[BKS (force field)] silica in C222_1, #20, uniaxial [001] strain of +1.5%: energy relative to the unstrained cell = 0.835 meV/atom, uniaxial stress, positive in tension = 1.151 GPa
[DFT-r2SCAN] tantalum pentoxide in Cmmm, #65, +1% (001) biaxial strain: energy relative to the unstrained cell = 5.057 meV/atom, mean in-plane stress, positive in tension = 5.734 GPa
[r²SCAN+D3(BJ)] RbNaTeCl6 in P312, -2.4% uniaxial strain along [1-100]: energy relative to the unstrained cell = 0.469 meV/atom, uniaxial stress, positive in tension = -0.199 GPa
[DFT (LDA)] pyrite-type SiN2, uniaxial [111] strain of +2%: energy relative to the unstrained cell = 7.302 meV/atom, uniaxial stress, positive in tension = 16.53 GPa
[DFT-PBEsol] ZnMgSeTe in R3m, #160, +0.8% (0001) biaxial strain: energy relative to the unstrained cell = 0.793 meV/atom, mean in-plane stress, positive in tension = 0.747 GPa
[DFT-PBEsol] chalcopyrite ZnSnP2 in I-42d, +1.5% uniaxial strain along [110]: energy relative to the unstrained cell = 1.645 meV/atom, uniaxial stress, positive in tension = 1.568 GPa
[rVV10] Pt2TiS3Se3 in Cm, #8, (001) plane strained biaxially by -2.25%, remaining dimensions unchanged: energy relative to the unstrained cell = 12.09 meV/atom, mean in-plane stress, positive in tension = -4.259 GPa
[PET-OMat-S (machine-learned potential)] CdAg2GeS4 in I-42m, #121, +2% strain along [100], no Poisson relaxation: energy relative to the unstrained cell = 1.963 meV/atom, uniaxial stress, positive in tension = 1.318 GPa
[DFT-PBEsol] 2H-silver aluminate, uniaxial [0001] strain of +1%: energy relative to the unstrained cell = 1.481 meV/atom, uniaxial stress, positive in tension = 4.571 GPa
[DFT-r2SCAN] Y6WO12 in R-3, +2.4% uniaxial strain along [0001], other dimensions held: energy relative to the unstrained cell = 6.171 meV/atom, uniaxial stress, positive in tension = 5.856 GPa
[PET-MAD-S 1.6 (machine-learned potential)] In2RbKAs2O in Cm, #8, under +0.75% shear between [010] and [100]: energy relative to the unstrained cell = 0.091 meV/atom, shear stress = 0.145 GPa
[BEEF-vdW] Rb4ClBr3 in Pm-3m, #221, uniaxial [110] strain of +1.2%: energy relative to the unstrained cell = 0.223 meV/atom, uniaxial stress, positive in tension = 0.160 GPa
[SCAN] SiC in P42/mnm, -1.6% biaxial strain in the (001) plane: energy relative to the unstrained cell = 8.661 meV/atom, mean in-plane stress, positive in tension = -8.142 GPa
[SCAN] greenockite (cadmium sulfide), +2% strain along [0001], no Poisson relaxation: energy relative to the unstrained cell = 2.850 meV/atom, uniaxial stress, positive in tension = 1.903 GPa
[DFT-PBEsol] SnSi7 in R3m, #160, -1% (0001) biaxial strain: energy relative to the unstrained cell = 2.473 meV/atom, mean in-plane stress, positive in tension = -1.851 GPa
[MACE-MPA-0 (machine-learned potential)] GaLaSe2 in P2_1, #4, +3% (001) biaxial strain: energy relative to the unstrained cell = 14.93 meV/atom, mean in-plane stress, positive in tension = 2.961 GPa
[r²SCAN+D3(BJ)] lithium oxide in Fm-3m, #225, under +2.25% shear between [001] and [110]: energy relative to the unstrained cell = 0.852 meV/atom, shear stress = 1.568 GPa
[PET-MAD-S 1.6 (machine-learned potential)] ZnTe in F-43m, -1.5% biaxial strain in the (001) plane, other dimensions held: energy relative to the unstrained cell = 4.295 meV/atom, mean in-plane stress, positive in tension = -1.671 GPa
[DFT-PBEsol] B8 magnesium telluride, +0.5% (0001) biaxial strain: energy relative to the unstrained cell = 0.408 meV/atom, mean in-plane stress, positive in tension = 0.504 GPa
[DFT-r2SCAN] CdMgO2 in R-3m, #166, (0001) plane strained biaxially by +2.4%, remaining dimensions unchanged: energy relative to the unstrained cell = 13.04 meV/atom, mean in-plane stress, positive in tension = 7.697 GPa
[PET-OMAD-S (machine-learned potential)] SnInMg2Sr in I4mm, #107, under +1.8% shear between [110] and [001]: energy relative to the unstrained cell = 0.768 meV/atom, shear stress = 0.489 GPa
[DFT-PBEsol] Zn3BeS4 in R3m, #160, uniaxial [1-100] strain of +1.6%: energy relative to the unstrained cell = 1.440 meV/atom, uniaxial stress, positive in tension = 1.612 GPa
[EAM (force field)] MoTa4Ti in C2/m, #12, +1.5% strain along [100], no Poisson relaxation: energy relative to the unstrained cell = 3.210 meV/atom, uniaxial stress, positive in tension = 3.885 GPa
[rVV10] MoO3-II in P21/m, +0.75% uniaxial strain along [001]: energy relative to the unstrained cell = 0.073 meV/atom, uniaxial stress, positive in tension = 0.239 GPa
[MACE-MPA-0 (machine-learned potential)] Cu2SnS3 in Imm2, +1% biaxial strain in the (001) plane: energy relative to the unstrained cell = 0.769 meV/atom, mean in-plane stress, positive in tension = 0.597 GPa
[PET-OMAD-S (machine-learned potential)] trichromium silicide in Pm-3n, #223, (111) plane strained biaxially by -3%, remaining dimensions unchanged: energy relative to the unstrained cell = 39.67 meV/atom, mean in-plane stress, positive in tension = -20.78 GPa
[PET-MAD-S 1.6 (machine-learned potential)] AuNi4Sc in F-43m, #216, uniaxial [111] strain of +1.2%: energy relative to the unstrained cell = 1.214 meV/atom, uniaxial stress, positive in tension = 2.504 GPa
[DFT-r2SCAN] CuPbAsO4 in P-1, +0.75% biaxial strain in the (001) plane (remark: doubtful: a label or description may not fit the structure that was computed): energy relative to the unstrained cell = 0.340 meV/atom, mean in-plane stress, positive in tension = 0.551 GPa
[r²SCAN+D3(BJ)-ATM] GaAgSe2O8 in C2/m, #12, -1% (001) biaxial strain: energy relative to the unstrained cell = 1.226 meV/atom, mean in-plane stress, positive in tension = -1.518 GPa
[PET-MAD-S 1.6 (machine-learned potential)] HfZr2Co3Zn3In3 in Imm2, +1.5% biaxial strain in the (001) plane, other dimensions held: energy relative to the unstrained cell = 5.959 meV/atom, mean in-plane stress, positive in tension = 3.817 GPa
[WC] Zn3CdSe2Te2 in R3m, #160, uniaxial [11-20] strain of +1.5%: energy relative to the unstrained cell = 0.898 meV/atom, uniaxial stress, positive in tension = 0.728 GPa
[rVV10] tin disulfide in R-3m, #166, uniaxial [1-100] strain of +1.5%: energy relative to the unstrained cell = 1.633 meV/atom, uniaxial stress, positive in tension = 1.467 GPa